DFT results

zincblende Ge0.5Si0.5, Si-site Mg, chemically ordered model, uncharged defects at 1E20/cm³, 2 unpaired e⁻ per defect; HSE06 (partly with r2SCAN force constants) + T-matrix and Boltzmann transport (remark: the same calculation in r2SCAN missed its lab check; leaves out scattering by the defect's spin or reorientation; the change in the bonds probably reaches beyond the atoms calculated; rough, as its electronic state depends on the k-points; the real, disordered material conducts heat much less well); lattice thermal conductivity at 300 K (with only the defect's mass change): 132 W/(m K); lattice thermal conductivity at 300 K (with only the defect's force-constant change): 42.3 W/(m K)
Si2N2O (space group Cmc21), Si-site Ni, total magnetic moment 4 μB for q = 0 and 3 μB for q = -1; DD-r2SCAN (remark: the spin is unsure); mass-weighted displacement ΔQ between the charge states (0/-1): 1.29 amu^½ Å; largest displacement of an atom between the charge states (0/-1): 0.10 Å
Ge(111):H (1 ML H on the top Ge atoms) after adsorption of 21.7 O per nm², reaction 1/2 O2(g) → O(surface), surface area of 1.25 nm² per cell; r2SCAN+rVV10 (remark: this method missed its lab check on metals; a rebuilt layer, which a real surface needn't reach); mean reaction energy (from zero up to this coverage): -2.64 eV; mean reaction energy (from 14.4 per nm² up to this coverage): -2.80 eV
rock salt Zn0.67Mg0.33O with Sc on 12.5% of the cation sites and compensating vacancies on 6.25% of the cation sites, stress-free, one quasi-random Zn23Mg16Sc6O48 cell; HSE06 on r2SCAN+rVV10 geometries (remark: this method missed its lab check); calculated band gap (counting any defect levels): 3.9 eV
MoO2Cl2 on an isolated monolayer of MoSe2, not dissociated, surface concentration 0.66E14 cm-2; ωB97M-V//r2SCAN+rVV10 (remark: not checked against measurements); adsorption energy (negative if bound): -0.50 eV
RP-structured Ba4Ti3O10, (001) film, +2% biaxial strain, Fmm2; r2SCAN+rVV10 (remark: not checked against measurements); mean bond length of Ba: 2.825 Å; shortest bond of Ba: 2.712 Å; effective coordination number of Ba: 10.2; largest displacement of Ba from its ideal site: 0.13 Å; mean bond length of Ti: 1.941 Å; shortest bond of Ti: 1.852 Å
F⁻-mediated splitting of SiF3-OSi(OH)3 (SiO2 model cluster) at its Si–O bond under aqueous conditions, 6 additional explicit waters, etchant concentration 1 mol/L, associative mechanism, alternative to the lowest-energy path located; PBE0-D3(BJ)/SMD//B3LYP-D4 (remark: this method missed its lab check); Gibbs energy barrier at 25 °C (largest rise from the reactants or any minimum reached first): 36.2 kJ/mol
OH-terminated α-cristobalite SiO2(101) with 4.9 single Si-OH groups per nm², band of the O-H stretch of OH bonded to Si (one mode per cell) at the reacting site after the step O-HfCl3* + glycol → O-HfCl2(OCH2CH2OH)* + HCl (earlier: HfCl4 binds at O-H and loses Cl as HCl), in-plane cell area of 1.6 nm²; r2SCAN+rVV10 (remark: the product may have lower forms); mean length of the stretching bonds: 0.962 Å; Cartesian force constant between the bond's two atoms (along the bond): 49.6 eV/Å²